Compound	Space group	Case	Method	Remark	Result
antiperovskite Ca₃TlN	-	-	DFT (PBEsol)	-	net spin moment 0.00 μB/atom
Cs₂(OH)Cl	P2₁/m, monoclinic	-	hybrid DFT (HSE06)	-	calculated bandgap 5.22 eV
o-Zr₃N₄	-	interstitial helium	DFT (r2SCAN)	-	binding energy of a single interstitial He atom -1.62 eV; volume change on inserting one He atom 3.0 Å³; difference in total cell magnetic moment (with minus without one interstitial He atom) 0.00 Bohr magnetons
Sc₇WB₂₄O₄₈	P1, triclinic	-	DFT (r2SCAN)	-	ρ_calc 2.81 g/cm³; decomposition energy ΔEd (compound minus competing phases) 69 meV atom⁻¹; cohesive energy of the solid 6.80 eV/atom
Pd₆Au₅As (113) surface	P4mm, tetragonal	slab: large	BEEF-vdW, on RPBE's structures	-	H adsorption energy (BEEF-vdW) -0.32 eV; ΔE_OOH* (BEEF-vdW) 3.61 eV; hydrogen adsorption energy minus OOH adsorption energy calculated with the BEEF-vdW functional -3.93 eV
Ti₃TaN (100) surface	Pm3̄m, cubic	-	DFT (r2SCAN)	on the TiTa side of (100), next to Ta and Ti	final-state energy for H₂O dissociation onto adjacent sites (r2SCAN) -3.17 eV
SrCu9Si4	I4/mcm	(001) surface	DFT (r2SCAN)	-	H₂ adsorption energy ΔE_ads in the molecular state from r2SCAN -0.08 eV
KAg₇Ta₄Nb₄O₂₄	I4mm, tetragonal	-	hybrid DFT (HSE06)	-	volume 12.5 Å3/atom
LaYTe3	Fddd	carriers: holes	hybrid DFT (HSE06)	-	minimum effective mass of holes over all directions at the HSE06 level 0.34 m₀; HSE06 hole effective mass along the heaviest direction 0.74 m₀; assured HSE06 hole DOS effective mass 0.42 m₀; valence-band Nv*K* at the HSE06 level 0.8; assured valence-band Fermi surface complexity factor Nv*K* from HSE06 0.8; smallest HSE06 direct gap between the top two valence bands near the band edge 0.09 eV
Heusler Co₂MnGa (110) surface	-	-	RPBE	on (110), next to Co and Mn	RPBE energy of H₂S fragments coadsorbed on neighboring sites -2.41 eV
RbSc₂Cl₆	C2/m, monoclinic	-	DFT (r2SCAN)	-	net spin moment 0.00 μB/atom
chalcopyrite AgAlS2	I-42d	neutral S vacancy	r2SCAN+rVV10	-	M_tot(with vacancy) − M_tot(pristine) 0.00 Bohr magnetons
Pr5Ge2Te2	Cmce	-	a learned potential, on slabs that it relaxed and DFT didn't	-	average surface energy of the equilibrium crystal shape from slabs relaxed with a machine-learned potential rather than DFT 0.94 J/m^2; area fraction of the dominant facet family in the Wulff shape (MLIP-relaxed slabs, no DFT relaxation) 35 %; flatness of the equilibrium crystal shape from slabs relaxed with a machine-learning potential rather than DFT 1.489; elongation of the Wulff polyhedron based on surface slabs relaxed by a machine-learned force field instead of DFT 1; sphericity Ψ of the Wulff construction from slabs optimized with a machine-learned interatomic potential and not with DFT 0.92
ZnMn2S4	Fd-3m	-	DFT (r2SCAN)	-	minimum site-exchange energy of two unlike atoms 0.60 eV
Ho₂MgTe₄	Fd3̄m, cubic	-	r2SCAN+rVV10	-	volume 34.2 Å3/atom
CsCl-type RuSi (100) surface	Pm3̄m, cubic	-	DFT (PBEsol)	-	surface formation energy 2.21 J/m^2
Mg₂HgS₃	Fdd2, orthorhombic	-	DFT (r2SCAN)	-	modulus of rigidity (G) 19 GPa; Young's modulus E 51 GPa
Zn₃In₂O₆	P1, triclinic	-	the study of doping limits (r2SCAN, against HSE06's band edges)	-	n-type Fermi-level limit below EC -0.41 eV; p-type pinning energy relative to the VBM 1.89 eV
Cu₂SeBr (102) surface	I4̄2d, tetragonal	-	r2SCAN+rVV10	-	electron work function 5.63 eV
Fe₃B₂	P4/mbm, tetragonal	-	DFT (r2SCAN)	-	net spin moment 1.44 μB/atom
ZrGe₂O₆	P3̄1m, trigonal	-	DFT (LDA)	-	volume 10.2 Å3/atom
Ti₃Co₂₀B₆	Fm3̄m, cubic	-	r2SCAN, for its lowest face	-	surface energy γ 2.63 J/m^2; work function Φ 4.59 eV
CaRhSn₂	Cmcm, orthorhombic	-	DFT (r2SCAN)	-	ρ_calc 7.11 g/cm³; decomposition energy ΔEd (compound minus competing phases) -31 meV atom⁻¹; cohesive energy of the solid 4.21 eV/atom; Fermi-level density of states 0.35 per eV per atom
Y₅TeSe₄	R3̄m, rhombohedral	-	r2SCAN+rVV10	-	volume 24.6 Å3/atom
Fe₆CoSi	P4/mmm, tetragonal	-	DFT (r2SCAN)	-	net spin moment 2.12 μB/atom
MgZn₂Se₃	Cc, monoclinic	-	r2SCAN+rVV10	-	ρ_calc 4.60 g/cm³; decomposition energy ΔEd (compound minus competing phases) 20 meV atom⁻¹; cohesive energy of the solid 3.24 eV/atom
HfTi2Ge	Cmcm	-	DFT (r2SCAN)	-	net spin moment 0.00 μB/atom
In2SbAs	P-4m2	interstitial Li	the study of a defect (r2SCAN+rVV10, against HSE06's band edges)	-	formation energy of the defect with the Fermi level at mid-gap, under growth conditions that favour it -0.15 eV; energy to form the interstitial from its elemental reservoir at a mid-gap Fermi level -1.07 eV
NiGeTeO₆	P3̄1c, trigonal	neutral oxygen-site vacancy	r2SCAN+U	-	M_tot(with vacancy) − M_tot(pristine) 0.00 Bohr magnetons
Sb3Se4	R-3m	-	r2SCAN+D4	-	volume 27.2 Å3/atom
Si₂BP	I4̄2d, tetragonal	-	hybrid DFT (HSE06)	-	calculated bandgap 0.95 eV
Mg₃Te₂Se	Cc, monoclinic	-	the study of doping limits (r2SCAN+rVV10, against HSE06's band edges)	-	n-type Fermi-level limit below EC -0.29 eV; p-type pinning energy relative to the VBM 0.33 eV; lower of the n-type and p-type doping limits -0.29 eV